According to rev-vdW-DF2//r2SCAN+rVV10, the reaction O-H* + HfCl4 → O-HfCl3* + HCl at a full inhibitor layer of dichlorodimethylsilane (bound by SiMe2Cl2 + H* → SiC2H6Cl* + HCl; 3.3 per nm²), less one molecule per cell, on amorphous HfO2 with 6.7 OH per nm² (1.19 nm² cell) (remark: not checked against measurements; one patch of a glass that a learned potential made) has an E$_{TS}$ − E(separated reactants) of 0.12 eV, a ΔE‡ (from the adsorbed state) of 1.00 eV, a ΔE$_{TS}$, inhibited minus uninhibited surface, each at its best site of 1.43 eV, a ΔE$_{rxn}$ (separated reactants → adsorbed products) of -0.20 eV and a net reaction energy with reactants and products at infinite separation of -0.10 eV.
According to r2SCAN+rVV10, the reaction ZrCl4 → ZrCl3* + Cl* at a full inhibitor layer of aniline (bound by aniline → C6H6N* + ½ H2; 4.5 per nm²) on bare TiN(100) (1.78 nm² cell) (remark: other bonds change too; the inhibitors move aside, over an unknown barrier) has a Zr–Cl distance of the forming or breaking bond in the activated complex of 3.50 angstrom, a Zr–Ti distance of the forming or breaking bond in the activated complex of 3.41 angstrom and a Cl–Ti distance of the forming or breaking bond in the activated complex of 2.67 angstrom.